Crystal & Space group & System & Functional & Result \\
\hline
trigonal PbSrTeO₆ & P312, #149 & +4.5% shear deformation between [0001] and [112̄0] & DFT-r2SCAN & ε_s 10.5 \\
rhombohedral MoNa₂Br₆ & R3̄, #148 & - & PBEsol+DMFT & largest persistent d-electron local moment in the paramagnet 1.936 Bohr magnetons; maximum short-time (τ = 0) d-shell moment 2.368 Bohr magnetons; QP mass enhancement 3.330 \\